Simulation summary

Calculations on a Ga atom (bonded to 4 O at 1.86 to 1.91 Å) in a-Ga-Zn-O (cation ratio Ga:Zn = 5:1) (quenched sample no. 6, free of defects) with r2SCAN with semicore states (remark: such values missed their lab check; a learned potential made the glass; the sign means little, as η is near 1) yield a quadrupole coupling C_Q of ⁷¹Ga of -19.2 MHz. Calculations on the vacancy-N pair (V_O–N_O) in cuprite red copper oxide (charge -1, Cs but nearly C3v symmetry, local vibrational mode: the 3rd highest of 3) with DFT (r2SCAN) (remark: the structure may be metastable in r2SCAN) yield a share of the mode's kinetic energy (on the defect's N) of 0.76, a share of the mode's kinetic energy (on a Cu 1.80 Å from the defect's N, the highest in share of 3 such) of 0.10, a share of the mode's kinetic energy (on a Cu 1.80 Å from the defect's N, the 2nd highest in share of 3 such) of 0.04, a share of the mode's kinetic energy (on a Cu 1.80 Å from the defect's N, the 3rd highest in share of 3 such) of 0.03 and an angle of the motion from a ⟨100⟩ direction (for the defect's N) of 27 degrees. Calculations on the elementary reaction Rh(acac)3(ads) → Rh(CH3C(O)CHC(CH2)O)(acac)2(ads) + H(ads) on the Rh(100) surface (acac: acetylacetonate) with r2SCAN+rVV10//rev-vdW-DF2 (remark: the same calculation in rev-vdW-DF2 missed its lab check) yield an activation barrier from the adsorbed reactant of 0.37 eV and an energy of the transition state relative to the gas-phase reactant of -3.33 eV. With ωB97M-V/C-PCM//B3LYP-D4, we obtain for the aqueous reaction between HF and SiF3-C(SiH3)3 (a cluster analogue of SiC or SiCO) that breaks the Si–C linkage (plus 3 explicit H2O, etchant conc. 1 M, proceeding associatively) (remark: this method missed its lab check; the change with temperature is unreliable) a log10 of the Eyring rate per bond in s⁻¹ (80 °C, 1 mol/L of etchant) of -9.7. Calculations on an O atom (bonded to 2 In and 2 Zn; 3.47 Å from the defect) at interstitial H (charge +1; as a hydroxyl; nearest metals Zn at 2.4 Å, Zn at 2.5 Å, Zn at 2.6 Å, Ga at 2.9 Å and Zn at 3.2 Å) in amorphous In-Ga-Zn oxide (In:Ga:Zn = 2:1:3) with DFT (r2SCAN) (remark: such values missed their lab check; a learned potential made the glass; includes a lasting rearrangement of the glass; the sign means little, as η is near 1) yield a quadrupole coupling C_Q of ¹⁷O of -2.29 MHz and a field-gradient asymmetry η of 0.94. With HISS, we obtain for an O vacancy binding two H atoms in amorphous Ga-Zn-O (Ga:Zn = 1:5) (mean across sites) (remark: a learned potential made the glass; not checked against measurements) a transition level below conduction band (+2/0) of 0.40 eV and a transition level below conduction band (+2/0, after any downhill hop at each charge) of 0.41 eV. Calculations on the complex of Rh(SiHCl2)Cl2 with HCl resulting from gas-phase silyl group transfer between RhCl3 and SiH2Cl2 (calculated as a singlet) with ωB97X-D3(BJ) yield a H-Cl distance (bond that the reaction forms) of 1.30 Å and a H-Cl Mayer bond order (bond that the reaction forms) of 0.90. Calculations on an O atom (bonded to 3 Zn; 2.51 Å from the defect) at an O vacancy holding one H (charge -1; as H on metal; the missing O was bonded to 2 Ga and 1 Zn; nearest metals Ga at 1.7 Å, Ga at 2.0 Å, Zn at 2.2 Å, Ga at 3.6 Å and Ga at 3.6 Å) in a-Ga-Zn-O (cation ratio Ga:Zn = 1:1) with LAK on r2SCAN geometries (remark: such values missed their lab check; a learned potential made the glass; metals trap two of the electrons) yield a quadrupole coupling C_Q of ¹⁷O of 3.46 MHz. With DFT (r2SCAN), we obtain for an O atom (bonded to 1 In and 2 Ga; 3.35 Å from the defect) at an O vacancy (charge 0; the missing O was bonded to 2 Ga and 2 Zn; nearest metals Ga at 1.3 Å, Zn at 1.8 Å, Zn at 2.0 Å, Ga at 2.4 Å and Ga at 3.2 Å) in amorphous In-Ga-Zn oxide (In:Ga:Zn = 1:2:1) (remark: not checked against measurements; a learned potential made the glass; includes a lasting rearrangement of the glass; with the core hole its sign may differ) an initial-state O 1s binding-energy shift (relative to its element's mean in the defect-free film) of -0.12 eV and an initial-state O 1s binding-energy shift (relative to the same atom without the defect) of 0.06 eV. Calculations on *Ru(CH2CHCHCH2)(CO)3 → *Ru(CH2CHCHCH2)(CO)2 + *CO on Ru(0001) (CO precoverage 7.5 nm⁻²) (A = 1.59 nm²) with rev-vdW-DF2 (remark: this method missed its lab check on clean surfaces' barriers; the saddle has no imaginary mode on a rigid slab) yield an activation barrier from the adsorbed reactant of 0.03 eV and an energy of the transition state relative to the gas-phase reactant of -3.12 eV. With DFT (PBEsol), we obtain for diffusion of the pair of substitutional Cl and a vacancy on Ru sites along the Σ5 (310)[001] symmetric tilt grain boundary in CsCl-type RuAl (remark: not checked against measurements) a migration barrier (along [001]) of 1.41 eV. Calculations on Mo at one N site 4.8 Å deep in the N-terminated ε-TaN(10-11) slab (Mo shifts off the site during geometry optimization) with rev-vdW-DF2 (remark: this method missed its lab check on pure metals; metastable, as a structure with a displaced host atom lies over 1 eV lower) yield a substitution energy (Mo taken from solid Mo, N returned to gaseous NH3 minus 3/2 H2) of 8.99 eV. With HSE06-D3(BJ)//r2SCAN+rVV10, we obtain for the etch step *AsH2 + *AsH → *As + AsH3(g) (AsH3 forming from AsH2 and a neighbouring AsH; once the site has reacted with 3 HF) on bare GaAs(110) (1.35 nm² cell) (remark: not checked against measurements; a higher saddle may lie on the way; the initial surface may have a lower form; the product's form varies between like surfaces; the reference surface relaxed to a lower form; the saddle covers only a later part of the step; the saddle covers only part of the step) a reverse barrier (from the adsorbed products) of 1.25 eV. Calculations on the reaction In(CH3)3(g) + NH2* → NH(In(CH3)2)* + CH4(g) (exchange with a surface group; the two bonds swap partners) at a surface Ga atom on otherwise H-covered GaN(0001) (H on three top atoms in four, a neighbouring Ga bears H, 1.05 nm² cell) with ωB97M-V//r2SCAN+rVV10 (remark: not checked against measurements; a higher saddle may lie on the way; the saddle covers only a later part of the step; the saddle covers only part of the step; the surface rearranged as it relaxed) yield a reverse barrier (from an intermediate) of 0.77 eV. Calculations on a Ga dangling bond (backed by three N) with added SH near the interface of HfO2 on GaN(0001) (0.7 Å deep in GaN, interface 1, Ga-face (0001) GaN/HfO2) with hybrid DFT (HSE06) (remark: one site in one model; the site was built around H, so may be tight; a lower structure may be missing; its depth differs with its charge; not checked against measurements) yield a binding energy (positive if bound) relative to a free SH radical (charge +1 before and after) of 0.81 eV. With ωB97M-V/SMD//B3LYP-D4, we obtain for the aqueous oxidation of the Si-Ge bond of SiH2(GeH3)-GeH3 (a cluster model of SiGe) by HOCl (3 further explicit waters, etchant at 1 mol/L, one-step oxidation) (remark: this method missed its lab check; only the oxidant's O transfer was searched, and its Cl transfer may be much faster; ωB97M-V's barriers for Ge and SiGe are far above those from measured etch rates) a gas-phase electronic part of the Gibbs energy barrier at 25 °C of 95.1 kJ/mol, a continuum solvation part of the Gibbs energy barrier at 25 °C of -40.1 kJ/mol, a zero-point part of the Gibbs energy barrier at 25 °C of -0.3 kJ/mol, a thermal enthalpy part of the Gibbs energy barrier at 25 °C of 1.6 kJ/mol and an entropic (-TΔS) part of the Gibbs energy barrier at 25 °C of 49.6 kJ/mol. Calculations on S incorporated on the O sublattice (S_O) in baddeleyite (zirconium(IV) oxide) (charge -1, spin 1/2, on the O site with 3 Zr at a mean 2.09 Å, about C1 symmetry, nucleus: Zr with 7 O at 2.07 to 2.28 Å, 3.17 Å from the atom with the most spin) with DD-PBE0 on HSE06 geometries (remark: not checked against measurements) yield a quadrupole coupling eQVzz/h of ⁹¹Zr of -9.61 MHz. Calculations on the reaction O-H* + Co(iPr-amd)2 → O-Co(iPr-amd)* + HiPr-amd (first ligand exchange; iPr-amd = N,N'-diisopropylacetamidinato) on hydroxylated α-Al2O3(0001), with 15.3 bridging OH per nm² (1.37 nm² cell) with transition-state theory on rev-vdW-DF2//r2SCAN+rVV10 (remark: r2SCAN+rVV10 missed its lab check on barriers; crowded by its periodic images; the products lie above the transition state) yield a log10 of the rate constant of crossing the barrier in s⁻¹ (from the adsorbed state, 100 °C) of 5.9, a log10 of the rate constant of crossing the barrier in s⁻¹ (from the adsorbed state, 200 °C) of 7.4, a log10 of the rate constant of crossing the barrier in s⁻¹ (from the adsorbed state, 300 °C) of 8.3 and a log10 of the rate constant of crossing the barrier in s⁻¹ (from the adsorbed state, 400 °C) of 9.0. Calculations on P42/nmc tetragonal Hf0.75Zr0.25O2, La on 12.5% of cation sites, compensating O vacancies on 3.12% of O sites (zero stress, one Hf21Zr7La4O62 special quasirandom structure (SQS)) with r2SCAN+rVV10 (remark: this method missed its lab check; the tetragonal cell is distorted, and is tetragonal only on average; nearer to cubic than to tetragonal) yield an energy relative to the polar Pca21 phase of -21.6 meV per formula unit. Calculations on the reaction La-O + H2 → La-H + H-O of one molecule with one La-O bond in LaAlO3 in the amorphous state (initial state, molecule next to a typical 2.64 Å bond, attacked La [7 O], leaving O [2 Al, 1 La, 92° and 113° to the bond]) with r2SCAN+rVV10 (remark: a learned potential made the glass; other bonds change too) yield a distance from the attacked La to the leaving O of 2.70 Å, a distance from the attacked La to the molecule's attacking H of 2.62 Å, a distance from the molecule's attacking H to the transferred H of 0.75 Å and a distance from the leaving O to the transferred H of 2.56 Å. With RPBE//rev-vdW-DF2, we obtain for CH2CH on Si/Ti-terminated Ti5Si3(0001) (remark: the same calculation in rev-vdW-DF2 missed its lab check; the program warned about an electronic state; some starts fell apart, so it may be short-lived) a formation energy (against CH4(g) and H2(g)) of 1.71 eV. Calculations on the aqueous oxidation of the Ge-Si bond of Ge(SiH3)(OH)2-SiH3 (a cluster model of SiGe) by H2O2 (no further explicit waters, etchant at 1 mol/L, multistep oxidation) with r2SCAN-D4/SMD//B3LYP-D4 (remark: this method missed its lab check) yield a Gibbs energy of the third intermediate relative to the separated reactants (with the bond broken and nothing in its place, 25 °C) of 40.2 kJ/mol, a Gibbs energy of the fourth transition state relative to the separated reactants (Ge-O forms, O-O breaks and H transfer, 25 °C) of 55.1 kJ/mol and a Gibbs energy of the product complex relative to the separated reactants (25 °C) of -443.2 kJ/mol. With PBEsol ΔSCF on r2SCAN+rVV10 geometries, we obtain for a surface Ga atom (bonded to 3 O, and to F of the adsorbate; 0.3 Å below the adsorbate-free surface's top heavy atom; one of 2 alike) beside reacted SiF4 (split into F3Si (on Ga and O) and F (on Ga)) on bare (010) face of beta-Ga2O3 (adsorbed at an areal density of 0.73/nm²) (remark: its lab check passed, but had no case like this; the surface is metastable, as it has a lower form; its calibration, in a metal, may not carry over; other products may be lower) a core-level Ga 2p3/2 binding energy (from the vacuum level of the adsorbate-free surface, calibrated to one measured line) of 1123.38 eV. Calculations on one impact of a neutral 50 eV Ar atom on clean (100) surface of Si0.5Ge0.5 with a p(2×2) arrangement of buckled dimers (incident at 30° from the normal, on a line that passes 1.60 Å from Ge 1.5 Å below the top and 0.75 Å from Ge 2.9 Å below the top, slab at 0 K, depths below the host's highest atom, negative above it) with r2SCAN molecular dynamics (remark: one trajectory, not a mean) yield a gain in potential energy (at 26.8 fs) of 15.89 eV, a gain in potential energy (at 31.3 fs) of 26.15 eV, a gain in potential energy (at 49 fs) of 8.94 eV, a gain in potential energy (at 72 fs) of 14.29 eV, a gain in potential energy (at 103.2 fs) of 19.21 eV and a gain in potential energy (at 125.8 fs) of 17.42 eV. With DFT (r2SCAN), we obtain for the Sc-Mg pair (Sc_Si–Mg_Si) in 4H-carborundum in P63mc, #186 (4H polytype, charge -1, Cs symmetry, local vibrational mode: the 3rd highest of 3, mostly of atoms other than the defect's Mg, in a phonon gap) (remark: the ground state's spin is unsure) a share of the mode's kinetic energy (on a C 2.10 Å from the defect's Mg) of 0.53, a share of the mode's kinetic energy (on a nearby Si, the higher in share of 2 such) of 0.07, a share of the mode's kinetic energy (on a nearby Si, the lower in share of 2 such) of 0.07, a share of the mode's kinetic energy (on a C 2.08 Å from the defect's Mg) of 0.04 and a share of the mode's kinetic energy (on the defect's Mg) of 0.04. Calculations on the oxidative addition reaction IrCl3 + H2O → IrH(OH)Cl3 in the gas phase with PBE0-D3(BJ)//ωB97X-D3(BJ) (remark: the same calculation in ωB97M-V missed its lab check on transition metals' reaction enthalpies; strong spin-orbit coupling is left out) yield a reaction enthalpy at 298 K of -12.9 kJ/mol. Calculations on Fe at the Σ11 (113)[1-10] symmetric tilt grain boundary in fcc Cu (substituting for Cu 1.2 Å from the boundary plane, one solute atom per 0.85 nm²) with DFT (r2SCAN) (remark: this method missed its lab check) yield a segregation energy from a substitutional site in bulk Cu (negative if bound) of -0.03 eV. With TASK, we obtain for Al on Si's site with added H near the interface of SiO2 on Si(001) (3.6 Å into the Si from interface 1) (remark: one site in one model; one charge is only metastable; the passivant doesn't stay bonded at the defect; the same calculation in HSE06 missed its lab check) a transition level above valence band of Si (0/-2) of 1.40 eV. Calculations on hexagonal 2H-MoSe2 (P63/mmc) with Mo sites 4.17% occupied by V (6.7×10²⁰ dopants/cm³) (layered bulk, neutral dopants in a periodic supercell, undoped r2SCAN+rVV10 lattice parameters, without SOC) with HSE06 on r2SCAN+rVV10 geometries (remark: this method missed its lab check; the sampled k-points may miss some valleys) yield an optical effective mass (undoped host with as many holes in jellium) of 0.884 m_e and a unscreened plasma energy (undoped host with as many holes in jellium) of 1.02 eV. With PBEsol on r2SCAN geometries, we obtain for Be impurity in aluminium in Fm-3m, #225 (remark: the same calculation in r2SCAN missed its lab check on differences between solutes) an equilibrium activation energy of diffusion by vacancies, from its most stable site of 1.23 eV. Calculations on an O atom (bonded to 3 In and 1 Zn; 2.58 Å from the defect) at interstitial H (charge -1; as a hydroxyl; nearest metals Zn at 2.1 Å, Zn at 2.4 Å, In at 2.7 Å, In at 2.8 Å and In at 2.9 Å) in amorphous In-Zn oxide (In:Zn = 2:1) with DFT (r2SCAN) (remark: such values missed their lab check; a learned potential made the glass; it may ionize in a larger cell; metals trap two of the electrons, and in HSE06 such forms are almost never as stable as charge +1) yield a quadrupole coupling C_Q of ¹⁷O of 1.30 MHz and a field-gradient asymmetry η of 0.75. Calculations on an O atom (bonded to 3 Zn at 1.84 to 2.28 Å and 1 In at 2.20 Å; 2.6 Å from the defect's centre; 2.8 Å into the amorphous InGaZn4O7 from the interface) at an O vacancy (charge +2; 2.2 Å into the amorphous InGaZn4O7 from the interface) in a stack of a-Al2O3-coated a-InGaZn4O7 with HSE06 ΔSCF (remark: atoms' shifts narrowly missed their lab check; one small model of the interface) yield a core-level O 1s binding-energy shift (relative to the mean line inside the amorphous InGaZn4O7 without the defect) of 0.69 eV.